First-principles data

We ran r2SCAN+rVV10 on a top Sn atom (originally bonded to 6 F) carrying 1 CH3CN on SnF<sub>4</sub>(001) (1.65 nm² cell) and found that its Bader charge q of the tin atom is 2.84 e, its sum of the Bader charges of the ligands is 0.20 e, its outward displacement of the Sn atom is 0.05 Å, its length of the shortest bond between Sn and a surface atom is 2.07 Å and its number of remaining Sn–surface bonds is 5.
When Sn<sub>Al</sub> in luzonite-type AlGa<sub>3</sub>As<sub>4</sub> (an ordered alloy) is calculated with r2SCAN meta-GGA, the Bader charge on Sn for defect charge state q = +1 is 0.86 e.
When a top Sn atom (originally bonded to 5 O and 1 F) carrying 3 dmae (the surface has 3 F fewer; dmae = 2-dimethylaminoethoxide) on rutile-structured SnO<sub>2</sub>(110) after surface fluorination to 9.3 F/nm² (1.29 nm² cell) is calculated with r2SCAN+rVV10 (remark: a state may be metastable; crowded by its periodic images; sensitive to the slab's thickness), the Bader charge q of the tin atom is 2.41 e, the sum of the Bader charges of the ligands is -1.37 e, the outward displacement of the Sn atom is 2.81 Å, the length of the shortest bond between Sn and a surface atom is 2.14 Å and the number of remaining Sn–surface bonds is 1.